Calculated properties

Formula  Symmetry  Functional  Result
CsRbCdF4  I4mm  r²SCAN  shortest Cd–F distance 2.20 angstrom; shortest Cs–F distance 2.84 angstrom; shortest Rb–F distance 2.89 angstrom
CaTaRu2  P4/mmm  r²SCAN  perceptual lightness L* 75; color coordinate a* -2; b* coordinate in CIELAB colour space -3; C*ab 4